{"compound": "tetragonal SrTiO₃", "space_group": "I4/mcm", "system": "substitutional Os impurity at the Ti site, charge -1, spin 1/2, about C4h symmetry, nucleus: Os with 6 O at 1.99 to 2.02 Å, part of the defect and with the most spin", "method": "PBEsol on HSE06 geometries", "remark": "transition-metal guests' couplings missed their lab check; some of the distortion may be the host's own; the orbital term is left out, and may be large; the isotropic part lacks core polarization", "¹⁸⁹Os anisotropic hyperfine parameter b (A∥ = a + 2b) [MHz]": -62.5}
{"compound": "alpha-Al2O3", "space_group": "R-3c", "system": "Os on Al's site, charge +3, spin 1, about C1 symmetry, nucleus: Os with 6 O at 1.83 to 1.96 Å, part of the defect and with the most spin", "method": "HSE06", "remark": "transition-metal guests' couplings missed their lab check; the orbital term is left out, and may be large; the isotropic part lacks core polarization; in a test radical the isotropic part was over 25% off the all-electron value", "¹⁸⁹Os anisotropic hyperfine parameter b (A∥ = a + 2b) [MHz]": 36.5}